Calculated properties

Within GGA-PBEsol, the (10-10) surface of YNi2In [P63/mmc] (3.8 Å film) is found to have a specific surface energy of 1.74 J/m2.